LDA (VWN) gives MoGa (space group Pm-3m) (remark: doubtful: it includes the strain energy of another functional's geometry) an energy relative to the I41/amd structure of 24.98 meV/atom.

MACE-MPA-0+D3(BJ) (machine-learned potential) predicts that α-quartz silicon(IV) oxide has an energy relative to the I41/amd structure of -60.33 meV/atom.

SCAN gives CuCr2S4 (space group Fd-3m) (started as Fd-3m) (remark: doubtful: it includes the strain energy of another functional's geometry) an energy relative to the I41/amd structure of -0.020 meV/atom.

PBEsol gives HfZrO4 (hafnium zirconate) (space group P2_1/c, No. 14) an energy relative to the I41/amd structure of 7.76 meV/atom.